DFT results

Compound, Symmetry, experiment, Functional, Bulk modulus [GPa]
Na₂CdSi, P6₃/mmc, -, r2SCAN, 33
KNaAs2Te2O12, P2, -, r2SCAN+rVV10, 71
TeO2, P21/c, TeO2 (P41212): bulk modulus 46 GPa, r2SCAN+rVV10, 36
Ag₂ZnSe₂, P2₁, -, r2SCAN+rVV10, 63